* the gas-phase dissociative electron attachment e⁻ + PH2(OtBu) → PH(OtBu)⁻ + H: r2SCAN-D4//ωB97X-D3(BJ) (remark: not checked against measurements) minimum energy thermochemically required for the reaction at 0 K 2.39 eV
* the reaction Al(CH3)F2* → Al(CH3)F* + F* on Ru(0001): optB88-vdW//rev-vdW-DF2 (remark: this method puts whole depositions too far uphill) ΔE_rxn (species adsorbed separately) 0.86 eV
* the gas-phase dissociation Si(allyl)F3 → SiF3 + allyl: CCSD(T)//ωB97X-D3(BJ) (remark: not checked against measurements) bond dissociation energy (BDE) at 0 K 3.64 eV
* the reaction H2* + O* → OH* + H* on Si-terminated hexagonal MoSi2(10-11): RPBE//rev-vdW-DF2 (remark: not checked against measurements) ΔE_rxn (species adsorbed separately) -0.32 eV